Formula & Symmetry & Functional & D(E) averaged from about 0.2 eV below to about 0.2 eV above E$_{F}$ [states/eV per atom] & Fermi-surface average of v$_{F}$ [10⁵ m/s] \\
\hline
YCd$_{2}$ & P6/mmm, #191 & PW91 & 0.729 & 5.233 \\